DFT results

GaAl4P5 [Imm2]; PBE+D3(BJ) (remark: doubtful); CBM effective mass: 0.33 m_e
Sc3In2N5 [#12]; DFT (PBE); CBM effective mass: 0.48 m_e
γ-InSe, sheet, 2-layer; DFT-LDA; CBM effective mass: 0.15 m_e
HfMoN2O2 [C2/m]; DFT (PBEsol); CBM effective mass: 0.70 m_e
Hf4TiSe10 [#12]; r2SCAN+D3(BJ); CBM effective mass: 0.63 m_e
GeS2 [#137], sheet, 4-layer; PBE+D3(BJ); CBM effective mass: 0.23 m_e
In3AlGa2N6 [#12]; DFT (PBE) (remark: doubtful); CBM effective mass: 0.27 m_e
Al5SbP2As2 [#1]; r2SCAN meta-GGA (remark: doubtful); CBM effective mass: 0.33 m_e
Al2TaVO8 [I-4]; r2SCAN meta-GGA (remark: doubtful); CBM effective mass: 7.08 m_e
BaScAlB2O7 [R3]; DFT (PBEsol); CBM effective mass: 0.57 m_e
xenotime-type LuAsO4; r2SCAN meta-GGA; CBM effective mass: 0.43 m_e
GaAl4Sb5 [#44]; DFT (PBEsol); CBM effective mass: 0.16 m_e
TaNb5N10 [#8]; DFT (PBE); CBM effective mass: 0.39 m_e
Sn3S2Se4 [#146]; PBE+D3(BJ); CBM effective mass: 0.29 m_e
MoO2Br2 [#9], sheet, 1 monolayer; vdW-DF2; CBM effective mass: 0.66 m_e
Hf2ZrS2Se4 [#8], sheet, 2-layer; rev-vdW-DF2 (remark: doubtful); CBM effective mass: 0.34 m_e
I3ClF12 [#8]; rev-vdW-DF2 (remark: doubtful); CBM effective mass: 2.72 m_e
KLiTaNbO6 [#146]; DFT (PBEsol); CBM effective mass: 0.81 m_e
MgZnLa4O8 [#65]; PBE+D3+U; CBM effective mass: 0.58 m_e
1T-HfSe2 [P-3m1], sheet, 2 layers; DFT-LDA; CBM effective mass: 0.32 m_e
Bi4TeS5, sheet; DFT (PBEsol); CBM effective mass: 0.14 m_e
Bi2Cl5F [I4/mmm]; r2SCAN meta-GGA; CBM effective mass: 0.19 m_e
CdH2O2 [#164], sheet, 4-layer; DFT-LDA; CBM effective mass: 0.29 m_e
NaLaHfSnO6 [#82]; DFT (PBEsol); CBM effective mass: 0.60 m_e